Formula & Space group & Case & Method & Remark & Result \\
\hline
VCrRhIr & Pmmm & - & DFT (r2SCAN) & - & field gradient Vzz (Ir) 10.4 ×10²¹ V/m²; field gradient's asymmetry (Ir) 0.15 \\
triclinic BaIr$_{2}$F$_{12}$ & #2 & - & r²SCAN+rVV10 & - & quadrupole coupling size (Ir) 816 MHz; highest NQR line (Ir) 408 MHz \\
tetragonal Sr$_{2}$Pt$_{4}$AuSi$_{3}$ & #115 & - & DFT (r2SCAN) & - & field gradient Vzz (Au) 7.46 ×10²¹ V/m²; field gradient's asymmetry (Au) 0.00 \\
monoclinic La$_{2}$Co$_{2}$In$_{2}$C & #12 & - & DFT (r2SCAN) & The state that began with all its spins parallel has lost its moments, and lies 5.2 meV per spin above this order in r2SCAN, which is far less than parallel spins do in the model. So its spins don't follow the model, and none of these values can be relied on & mean field temperature 204 K; Curie Weiss temperature -149 K \\
trigonal Mg$_{2}$TeSe & #156 & point defect Mn$_{\mathrm{Mg}}$, Wyckoff 1b, x = 1/3, y = 2/3, z = 0.46, at the chemical potential limit most favourable to the defect & r²SCAN+rVV10 with HSE06 band edges & - & formation energy with Fermi level in mid gap 0.10 eV \\
tetragonal La$_{5}$YAg$_{4}$ & #123 & - & DFT (r2SCAN) & - & field gradient's asymmetry (Y) 0.00 \\
K2NiBr2Cl2 & Fmmm & - & r²SCAN+U+rVV10 & - & electrons per atom (filled shells, Cl 3p) 5.7; band centre from the valence band top (filled shells, Cl 3p) -2.20 eV \\
In$_{x}$Al$_{1-x}$N (x = 0.375)/In$_{x}$Ga$_{1-x}$N (x = 0.1875) heterostructure on GaN(0001) & - & - & HSE06 + spin-orbit coupling & the electron barrier from the first layer into the second missed its lab check & electron barrier from the first layer into the second -0.071 eV \\
alpha-Cu$_{2}$P$_{2}$O$_{7}$ & - & calculated at 300 K & DFT (r2SCAN) & - & frequency below which heat is carried (90%) 245 cm-1 \\
tetragonal AgCu$_{2}$PS$_{4}$ & #121 & - & GW (G0W0@r²SCAN) & - & calculated band gap 2.5 eV \\
interface between YGa$_{6}$ and AlGaSb$_{2}$(001) & - & - & DFT (r2SCAN) & - & interface energy 0.11 J/m² \\
Pd2Sb & Cmc21 & - & HSE06 + spin-orbit coupling & - & undoped Seebeck coefficient (a, 900 K) 4 μV/K; undoped Seebeck coefficient (b, 300 K) 2 μV/K; undoped Seebeck coefficient (b, 600 K) 7 μV/K \\